First-principles data

With PBEsol, we obtain for PdPtSb₂ (P3̄m1) a ρ × λ parallel to the c axis of 11.45 10⁻¹⁶ Ω m².

With AM05, we obtain for Hf₃Si₂ (P4/mbm) (-2% biaxial strain in the (110) plane) an average volume per atom of 17.0 Å^3/atom.